Simulation summary

Q: What does PBEsol on HSE06 geometries give for Na incorporated on the Mg sublattice in MgO (charge 0, spin 1/2, about Cs symmetry, nucleus: Na with 6 O at 2.17 to 2.23 Å, part of the defect, 2.23 Å from the atom with the most spin) (remark: HSE06, which gave the structure, may spread the hole too far; its structure isn't quite that of the measured centre)?
A: The quadrupole coupling eQVzz/h of ²³Na is 0.54 MHz and the net spin on the atom (in its Voronoi cell) is 0.002 electrons.

Task: estimate the r²SCAN on HSE06 geometries result for Cu on Zn's site next to Na on Zn's site in wurtzite ZnO in P63mc (charge 0, spin 1, about Cs symmetry, nucleus: Na with 4 O at 2.17 to 2.25 Å, part of the defect, 3.17 Å from the atom with the most spin).
Answer: quadrupole coupling eQVzz/h of ²³Na 1.38 MHz and net spin on the atom (in its Voronoi cell) 0.002 electrons